DFT results

With transition-state theory with Eckart tunneling on PBE0-D3(BJ)//ωB97X-D3(BJ), we obtain for the gas-phase addition MoO2I2 + SiH4 → MoO(SiH3)(OH)I2 (remark: not checked against measurements; may be far slower at low pressure) a log10 of the high-pressure-limit rate constant (cm³ molecule⁻¹ s⁻¹) at 100 °C of -34.6, a log10 of the high-pressure-limit rate constant (cm³ molecule⁻¹ s⁻¹) at 200 °C of -30.2, a log10 of the high-pressure-limit rate constant (cm³ molecule⁻¹ s⁻¹) at 300 °C of -27.2 and a log10 of the high-pressure-limit rate constant (cm³ molecule⁻¹ s⁻¹) at 400 °C of -25.1. Calculations on the homogeneous gas-phase protolytic reaction between SiCl(CH$_{3}$)$_{3}$ and HCOOH producing Si(CH$_{3}$)$_{3}$(OCHO) and HCl with transition-state theory with Eckart tunneling on ωB97M-V//ωB97X-D3(BJ) (remark: this method missed its lab check on rates) yield a log10 of the high-pressure-limit rate constant (cm³ molecule⁻¹ s⁻¹) at 100 °C of -28.7, a log10 of the high-pressure-limit rate constant (cm³ molecule⁻¹ s⁻¹) at 200 °C of -25.8, a log10 of the high-pressure-limit rate constant (cm³ molecule⁻¹ s⁻¹) at 300 °C of -23.9 and a log10 of the high-pressure-limit rate constant (cm³ molecule⁻¹ s⁻¹) at 400 °C of -22.5.